With PBEsol, we obtain for Ru2NiAl2 (space group I4mm) a mean atomic volume of 12.7 A^3/atom. Calculations on Ag₂CrInO₄ (space group C2/m, #12) with r2SCAN0 (remark: not the ground state) yield a calculated band-gap energy of 3.18 eV. Calculations on YZnPO (space group R3̄m, #166) with HISS yield a calculated band-gap energy of 2.31 eV. With LDA, we obtain for NiAs-type ScTe (space group P63/mmc) (-1% biaxial strain in the (11-20) plane) a lowest zone-center optical phonon frequency (negative if imaginary) of 127.3 cm⁻¹. Calculations on InGa3N3As (space group Cm) with SevenNet-l3i5 (machine-learned potential) yield an isotropic shear modulus μ (Hill approximation) of 34.99 GPa, a Hill-averaged Young's modulus of 93.56 GPa, a ν_H of 0.337, a Vickers hardness (empirical model) of 5.284 GPa, a longitudinal wave speed c_L in a polycrystal of 4.905 km/s and a polycrystalline transverse sound velocity of 2.433 km/s. Calculations on Rb3AgO2 (space group Ibam) with MACE-MPA-0 (machine-learned potential) (remark: without LO-TO splitting) yield a highest Γ-point phonon frequency of 395 cm⁻¹. With r²SCAN, we obtain for BaMn₂PAs (space group I4mm, #107) (remark: doubtful; without LO-TO splitting) a highest Γ-point phonon frequency of 350 cm⁻¹. Calculations on Sr₂NiCuSb₂ (space group P6̄m2, #187) (+1.2% (0001) biaxial strain) with MACE-MPA-0 (machine-learned potential) yield a lowest zone-center optical phonon frequency (negative if imaginary) of 62.01 cm⁻¹. Calculations on RbKNaRhH₆ (space group P3m1, #156) with MACE-MPA-0 (machine-learned potential) yield an isotropic shear modulus μ (Hill approximation) of 8.41 GPa, a Hill-averaged Young's modulus of 21.58 GPa, an ω_max(Γ) of the simulation cell of 1784 cm⁻¹, a mixing enthalpy with respect to P3̄m1 K₂NaRhH₆ and P3̄m1 Rb₂NaRhH₆ of 1.322 meV per atom, a ν_H of 0.283 and a longitudinal wave speed c_L in a polycrystal of 3.330 km/s. Calculations on La₃SnO (space group Imm2, #44) with PBEsol yield a lowest zone-center optical phonon frequency (negative if imaginary) of 44.23 cm⁻¹, an electron-phonon coupling strength λ of 0.780 and a mean free path of electrons at 300 K of 1.909 nm. With LCBOP (force field), we obtain for diamond (carbon) (+3% (110) biaxial strain, out-of-plane dimension fixed) a ΔE vs. the undeformed cell of 36.05 meV per atom and an average in-plane normal stress (+ tensile, − compressive) of 31.60 GPa. Calculations on Na₂SnZrSe₄ (space group P2/m, #10) with r²SCAN yield a cell parameter a of 7.189 angstrom, a b lattice parameter of 4.031 angstrom, a c lattice constant of 7.244 angstrom, a density of 4.762 g cm⁻³, a mean NN distance of 2.818 angstrom and a β (conventional cell) of 108.3 °.